DFT results

| compound | system | theory | remark | result |
|---|---|---|---|---|
| RuCl2(CO) adsorbed on Ru(0001) | - | optB88-vdW//rev-vdW-DF2 | the same calculation in rev-vdW-DF2 missed its lab check; some starts fell apart, so it may be short-lived | energy of formation from Ru(s), CH4(g), H2O(g), HCl(g) and H2(g) -0.71 eV |
| V_N near the Si3N4/Si(001) interface | 0.3 Å into the amorphous Si3N4 from interface 1, at a site bonded to 3 Si, Fermi level at the VBM of Si, against N2 molecules | HISS | one site in one model; a nearby site is lower; a lower state of another sort isn't counted; not checked against measurements | E_form(q = +1) 3.34 eV |
| CHCHCHCCH adsorbate on TaSi2(10-12), Si-terminated | - | rev-vdW-DF2 | this method missed its lab check | ΔE_f [CH4(g)/H2(g) reference] 5.24 eV |
| W(C2H4)Cl4 on the (110) surface of tungsten | - | rev-vdW-DF2 | this method missed its lab check; some starts fell apart, so it may be short-lived | formation energy referenced to solid W and gas-phase CH4, HCl and H2 -4.36 eV |
| Ni(iPr-dad) adsorbed on Ni/Si-terminated NiSi(111) | iPr-dad: 1,4-diisopropyl-1,4-diazabutadiene | r2SCAN+rVV10//rev-vdW-DF2 | the same calculation in rev-vdW-DF2 missed its lab check | formation energy referenced to solid Ni and gas-phase CH4, NH3 and H2 5.54 eV |
| Si2 adsorbed on Si-terminated IrSi(011) (axes b < a < c) | - | rev-vdW-DF2 | this method missed its lab check | ΔE_f [SiH4(g)/H2(g) reference] -1.21 eV |
| O atom adsorbed on Mo(110) at an O precoverage of 9.1 nm⁻² | 1.75 nm² cell | r2SCAN+rVV10//rev-vdW-DF2 | the same calculation in rev-vdW-DF2 missed its lab check on clean surfaces | ΔE_f [H2O(g)/H2(g) reference] -1.44 eV |
| CH3C(CH)(CH3)NH2 on the (111) surface of iridium | - | rev-vdW-DF2 | this method missed its lab check | formation energy taking CH4(g), NH3(g) and H2(g) as reference states 1.55 eV |
| interstitial oxygen in amorphous InGaZnO4 | at a site where it rests at charge 0 as a peroxide ion, with O bonded to Ga at 1.91 Å, In at 2.13 Å, and O bonded to In at 2.19 Å, In at 2.33 Å, Fermi level at the conduction band minimum, against ½O2 | r²SCAN | a learned potential made the glass; not checked against measurements, and a related check on crystals missed; a single hole may be bound too weakly; one site in one model | E_form, charge state -1 0.03 eV |
| O-site F dopant in amorphous InGaZnO (In/Ga/Zn = 2/2/1) | at an O site originally bonded to Ga at 1.86 Å, In at 2.09 Å, In at 2.23 Å, Fermi level at the conduction band minimum, against ½F2 and ½O2 | HSE | a learned potential made the glass; not checked against measurements; one site in one model | E_form, charge state +1 -1.06 eV; E_form, charge state -1 0.32 eV |
| a vacancy of Ru in amorphous Ru72B28 | mean over sites | r²SCAN | not checked against measurements; a learned potential made the glass; sites were chosen for an easy hop of the host's atom | Ru vacancy formation energy, bulk ruthenium reference 1.41 eV |
| Mo/N-terminated β-Mo2N(001) with adsorbed CH3NC | - | rev-vdW-DF2 | this method missed its lab check | formation energy taking CH4(g), NH3(g) and H2(g) as reference states 1.49 eV |
| SiCl2N(C(CH3)(NCH(CH3)2))(CH(CH3)2) on the Co/Si-terminated CoSi2(110) surface | - | optB88-vdW//rev-vdW-DF2 | the same calculation in rev-vdW-DF2 missed its lab check | formation energy with respect to gaseous CH4, NH3, SiH4, HCl and H2 2.85 eV |
| self-trapped holes (a peroxide at charge +2) in amorphous In-Zn oxide (In:Zn = 2:1) | on atoms within a few Å of an O site at the top of the valence band, originally bonded to Zn at 1.89 Å, In at 2.05 Å, Zn at 2.10 Å, In at 2.19 Å, Fermi level at the conduction band minimum, against the perfect film | DD-PBE0 | a learned potential made the glass; not checked against measurements, and a related check on crystals missed; one site in one model; includes a lasting rearrangement of the glass | E_form, charge state +2 2.99 eV |
| chlorine substituting for oxygen in amorphous indium zinc oxide with In:Zn = 1:3 | at an O site originally bonded to Zn at 1.92 Å, Zn at 2.15 Å, In at 2.17 Å, In at 2.43 Å, Fermi level at the conduction band minimum, against ½Cl2 and ½O2 | HISS | a learned potential made the glass; not checked against measurements; one site in one model | E_form, charge state +1 1.92 eV |
| N vacancy near the interface of Si3N4 on the polar faces of GaN | 5.3 Å into the amorphous Si3N4 from interface 2, the N face, (000-1), of GaN against Si3N4, at a site bonded to 3 Si, Fermi level at the VBM of GaN, against N2 molecules | HISS | one site in one model; includes a wider rearrangement of the stack; not checked against measurements | E_form(q = +2) -0.86 eV |
| O vacancy near the o-Hf0.5Zr0.5O2(100)/a-SiO2 interface | 1.8 Å into the orthorhombic Hf0.5Zr0.5O2 from interface 2, at a site bonded to 1 Hf + 2 Zr, Fermi level at the VBM of orthorhombic Hf0.5Zr0.5O2, against O2 molecules | HSE | one site in one model; not converged with the cell's size; not checked against measurements | E_form(q = +2) -1.41 eV |
| EtCp adsorbed on Al-terminated RuAl(100) | - | RPBE//rev-vdW-DF2 | the same calculation in rev-vdW-DF2 missed its lab check | ΔE_f [CH4(g)/H2(g) reference] 7.60 eV |
| chlorine substituting for oxygen in amorphous indium zinc oxide with In:Zn = 1:2 | at an O site originally bonded to Zn at 1.92 Å, Zn at 1.99 Å, Zn at 2.08 Å, In at 2.10 Å, Fermi level at the conduction band minimum, against ½Cl2 and ½O2 | HSE | a learned potential made the glass; not checked against measurements; one site in one model; the ion has left its site, so it's more like an interstitial near a neutral vacancy; in a larger cell the conduction band may take its electrons | E_form, charge state -1 4.34 eV |
| CH3N(CH2)CH2O adsorbed on Cu(111) | - | r2SCAN+rVV10//rev-vdW-DF2 | the same calculation in rev-vdW-DF2 missed its lab check | formation energy w.r.t. CH4(g) + NH3(g) + H2O(g) + H2(g) 3.75 eV |
| interstitial N2 molecule in a-InGaZnO of composition In:Ga:Zn = 1:2:1 | at a site beside a void where it rests at charge 0 as an N2 molecule, with N bonded to no metal, and N bonded to no metal, Fermi level at the conduction band minimum, against N2 gas | r²SCAN | a learned potential made the glass; not checked against measurements; without dispersion; one site in one model | E_form, charge state 0 0.70 eV |
| chlorine substituting for oxygen in amorphous indium zinc oxide with In:Zn = 5:1 | mean over sites, Fermi level at the conduction band minimum, against ½Cl2 and ½O2 | HSE | a learned potential made the glass; not checked against measurements; the sites that gave a value needn't be typical; some sites trap no further electrons; some of its traps are shallow in r2SCAN, and may ionise in a larger cell | E_form, charge state -1 3.83 eV |
| interstitial H near the a-HfO2/a-SiO2 interface | 5.5 Å into the amorphous HfO2 from interface 2, bonded to 1 O at charge +2, bonded to 3 Hf at charge -1, Fermi level at the VBM of amorphous HfO2, against H2 molecules | HSE | one site in one model; the H stays a proton, with its electrons on the stack's own atoms; not checked against measurements | E_form(q = 0) 1.67 eV |
| Cp adsorbed on N-terminated ε-TaN(10-11) | - | optB88-vdW//rev-vdW-DF2 | the same calculation in rev-vdW-DF2 missed its lab check | ΔE_f [CH4(g)/H2(g) reference] 3.67 eV |